Simulation summary

Sc3AlN4 (P-43m), -0.75% uniaxial strain along [110]
functional: SevenNet-0+D3(BJ) (machine-learned potential)
E$_{strain}$: 0.356 meV per atom
uniaxial tensile stress (negative in compression): -1.167 GPa